Simulation summary

Crystal, Space group, System, Theory, Remark, E_f [eV atom⁻¹]
InAl5P2BiAs3, "P1, no. 1", -, r2SCAN meta-GGA, doubtful: it includes the strain energy of another functional's geometry, -0.47
Hf2SiAsTe2, "P-4m2, no. 115", "freestanding sheet, 1 layer", HSE06+D3(BJ), doubtful: it includes the strain energy of another functional's geometry, -0.80
Fe2RuB3, "R32, no. 155", -, rVV10, -, -0.13
Hf3Zr6N, Cmc21, -, r2SCAN meta-GGA, -, -0.42
Y2NiZn, P4/mmm, -, r2SCAN meta-GGA, -, -0.37
Y6C2N, "C2/m, no. 12", -, DFT-LDA, doubtful: it includes the strain energy of another functional's geometry, -0.73
Ni4S, "P-421c, no. 114", -, GGA-PBEsol, -, -0.21
Ga4AlAs5, "Cm, no. 8", -, MACE-MPA-0 (machine-learned potential), -, -0.38
RuCo2Rh6, "Immm, no. 71", -, r2SCAN meta-GGA, doubtful: it includes the strain energy of another functional's geometry, 0.10
Al2BiSbO8, "Cmmm, no. 65", -, r2SCAN+rVV10, doubtful: it includes the strain energy of another functional's geometry, -2.20
SrCuMnSe3, "P21/m, no. 11", -, HSE06 hybrid DFT, doubtful: it includes the strain energy of another functional's geometry, -1.06
Na10AsPO8Te2, "P-4m2, no. 115", -, GGA-PBEsol, -, -1.65
TiSn3S3Se5, Pm, "sheet, 1 layer", DFT-LDA, doubtful: it includes the strain energy of another functional's geometry, -0.52
Pb3CdTe4, "R-3m, no. 166", -, HSE06 hybrid DFT, -, -0.45
Cd2Pb2PAs3, "C2, no. 5", -, GGA-PBEsol, -, 0.09
Ta4Nb4Cr12CoNi3, "C2/m, no. 12", -, HSE06 hybrid DFT, doubtful: it includes the strain energy of another functional's geometry, 0.54